r²SCAN predicts that Hf3RhO in Cmcm has a small-sphere absorption in water over the 400–700 nm range of 17 μm²/μm³ and a small-sphere absorption in water over the 700–1350 nm range of 5.0 μm²/μm³.